Calculated properties

strained cells' levels (r2SCAN, without spin-orbit coupling) run on In2TeSe4 in C2/m, monoclinic, temperature: 300, bands: hse06, carriers: electrons, doping: 19 finished: electron deformation potential = 2.4 eV
r2SCAN+rVV10 run on GaIn2BiS6 in P21/m, monoclinic finished: r2SCAN phonon thermal conductivity in the a direction at 300 K from Boltzmann transport theory = 1.31 W/m·K, BTE-calculated b-direction phonon thermal conductivity κph at 300 K in r2SCAN = 3.58 W/m·K, κL along c at 300 K (r2SCAN-BTE) = 1.39 W/m·K, phonon MFP at 50% of cumulative κL at 300 K from the Boltzmann transport equation with r2SCAN = 26.7 nm, isotope-pure κph at T = 300 K, averaged over directions (BTE, r2SCAN) = 2.11 W/m·K, four-phonon contribution to the total scattering rate of heat-carrying phonons at 300 K (BTE, r2SCAN) = 6.3 %
DFT-r2SCAN run on MgKBO3 (110) in P213, cubic finished: ionization potential (IP) = 4.36 eV
DFT-r2SCAN run on Ga3Tb in P63/mmc, hexagonal (remark: 4f moments left out) finished: net magnetization = 0.00 μ_B/atom